First-principles data

AlB2P3 (space group Pmm2), neutral P vacancy (next to 4 B), 48-atom cell by DFT-HSE06 → theoretical largest energy gap near the Fermi level 0.519 eV, theoretical E_LUMO − E_HOMO 0.000 eV
tetragonal Rb₂TeCl₂Br₄ (space group I4/m, #87), (101) facet, 18.3 Å film by PET-OMAD-S (machine-learned potential) (remark: doubtful: the cells may differ in a second way, such as a distortion that only some of them made, so their differences needn't come from the stated change) → γ_surf 0.03 J/m²
tetragonal Nb₃Si₂ (space group P4/mbm, #127), iridium at the niobium position (Ir(Nb)) (6-fold site), 8.33% Ir by DFT-r2SCAN (remark: doubtful: the average over energy may be far from the value at the Fermi level itself, and can even change the other way) → average DOS within approximately ±0.4 eV of the Fermi level 0.544 states/eV per atom
A-type yttrium oxide (space group P3̄m1, #164), barium at the yttrium position (Ba(Y)), 1 in 18 by DFT-HSE06 → theoretical largest energy gap near the Fermi level 5.377 eV, theoretical E_LUMO − E_HOMO 0.190 eV, total spin moment ms of the cell 1 μ_B, maximum local spin moment 0.251 μ_B [observed: undoped Y2O3 (Ia-3): band gap = 5.5 eV]
orthorhombic CuHg₂AlSe₄ (space group Pmn2₁, #31) by B1WC → theoretical band gap 0.82 eV
ScNb2Si2 (space group P4/mbm), neutral Nb vacancy, 30-atom cell by DFT-r2SCAN → mean outward relaxation of the nearest neighbours around the defect -0.028 Å, largest host-atom relaxation distance 0.047 Å
monoclinic CsGaSe₂ (space group C2, #5), arsenic at the selenium position (As(Se)) (6-fold site), 1 in 16 by DD-r2SCANH (remark: doubtful) → theoretical largest energy gap near the Fermi level 2.702 eV
Nb3Mo2Ru (space group Cmmm) by PET-OMat-S (machine-learned potential) → modulus of rigidity (Hill average) 84.02 GPa, Hill-averaged Young's modulus 223.5 GPa, isotropic Poisson ratio (VRH) 0.330, longitudinal sound speed in the polycrystalline material 5.900 km s⁻¹, speed of sound (shear waves, polycrystal) 2.973 km s⁻¹, Debye temperature ΘD from the average sound velocity 388.7 K
WMoS₃Se, bromine at the selenium position (Br(Se)) in a sheet, 1 in 6 by DFT-r2SCAN (remark: doubtful) → vacuum work function 3.92 eV
Sc5Al3N8 (space group P4mm), neutral Sc vacancy (site 3 of 4), 32-atom cell by DFT-HSE06 → theoretical largest energy gap near the Fermi level 0.556 eV, theoretical E_LUMO − E_HOMO 0.000 eV
orthorhombic KTlCdSnTe₄ (space group I222, #23), (010) facet, 8.4 Å film by DFT-r2SCAN → CBM depth below vacuum 4.04 eV
monoclinic Sn₄SeSTe₂ (space group Pm, #6) by DFT-PBEsol → bulk elastic modulus 33 GPa
tetragonal CaInAs (space group P4/nmm, #129) by DFT-PBEsol → atomic volume 26.2 A^3/atom
cubic TaTi₃C₄ (space group Pm3̄m, #221), neutral carbon interstitial (Cᵢ), 32-atom cell, from the pure elements by DFT-HSE06 (remark: doubtful: it includes the strain energy of another functional's geometry) → energy of formation 4.21 eV
tetragonal SrPdRuGe₂ (space group I4̄m2, #119), neutral germanium vacancy (V(Ge)), 25-atom cell by DFT-r2SCAN → mean outward relaxation of the nearest neighbours around the defect -0.001 Å, largest host-atom relaxation distance 0.125 Å
rhombohedral Ca₄IrO₆ (space group R3̄c, #167), niobium at the iridium position (Nb(Ir)), 1 in 4 by DFT-PBEsol → total spin moment ms of the cell 2 μ_B, maximum local spin moment 0.424 μ_B
orthorhombic VCoNi₃Si₇ (space group Amm2, #38), gallium at the silicon position (Ga(Si)) (site 3 of 5), 1 in 14 by HSE12s → average DOS within approximately ±0.4 eV of the Fermi level 0.177 states/eV per atom
cubic Ti₃In (space group Pm3̄m, #221) by vdW-DF3-opt2 → average DOS within approximately ±0.2 eV of the Fermi level 1.089 states/eV per atom
orthorhombic SrAuP (space group Immm, #71), (100) facet, 4.3 Å film by DFT-r2SCAN → VBM depth below vacuum 3.74 eV
monoclinic GaAl₄P₄As (space group Cm, #8), neutral aluminum-on-phosphorus antisite defect (Al(P)) (site 2 of 4), 30-atom cell by DFT-r2SCAN → mean outward relaxation of the nearest neighbours around the defect 0.167 Å, largest host-atom relaxation distance 0.190 Å
cubic SrPtIn (space group P2₁3, #198), (001) facet, 14.0 Å film by DFT (LDA) (remark: doubtful: it includes the strain energy of another functional's geometry) → γ_surf 0.91 J/m²
trigonal Co₂Ag₃Cu (space group P3m1, #156), (112̄0) facet, 6.7 Å film by DFT-HSE06 (remark: doubtful: it includes the strain energy of another functional's geometry) → γ_surf 0.77 J/m²
Cd3HgZnS5 (space group R3m), (11-20) surface, 8.1 Å film by r2SCAN+D3(BJ)-ATM → VBM depth below vacuum 6.15 eV
rhombohedral Co₂AgCu (space group R3m, #160), (112̄0) facet, 6.5 Å film by DFT-r2SCAN → vacuum work function 4.26 eV
orthorhombic tungsten diarsenide (space group Cmc2₁, #36) by vdW-DF2 → average DOS within approximately ±0.2 eV of the Fermi level 0.212 states/eV per atom
rhombohedral Mg₃Ag₂Al₇ (space group R3̄m, #166) by HSEsol → average DOS within approximately ±0.4 eV of the Fermi level 0.283 states/eV per atom
tetragonal Cs₄TeHI (space group I4mm, #107), (100) facet, 11.3 Å film by DFT-HSE06 → theoretical band gap 2.03 eV
orthorhombic molybdenum triselenide (space group Cmcm, #63) by DFT-HSE06 → average DOS within approximately ±0.4 eV of the Fermi level 0.385 states/eV per atom
trigonal Bi₅SbTe₉ (space group P3m1, #156) by r2SCAN+D3(BJ) → unit-cell parameter a 4.374 Å, unit-cell edge length c 31.29 Å
tetragonal CaPtGeSi₂ (space group I4mm, #107), zinc at the germanium position (Zn(Ge)), 1 in 9 by DFT-HSE06 → energy of substitution 0.46 eV
tetragonal Sc₃ZrSb₂ (space group P4̄m2, #115), neutral zirconium-on-antimony antisite defect (Zr(Sb)), 24-atom cell by N12-SX → average DOS within approximately ±0.4 eV of the Fermi level 0.597 states/eV per atom
trigonal TlMnAlF₆ (space group P312, #149), sulfur at the fluorine position (S(F)), 1 in 18 by DFT (LDA) → total spin moment ms of the cell 14 μ_B, maximum local spin moment 4.856 μ_B